Computed values

| Formula | Symmetry | Method | Remark | Volume [Å³ per atom] |
|---|---|---|---|---|
| Nb2Pd7 | C2/m | GGA-PBEsol | doubtful: it relaxed to a cell whose proportions differ from the given one's by over 8% | 15.3 |
| Ni3GeSe2 | P63/mmc | rev-vdW-DF2 | - | 16.1 |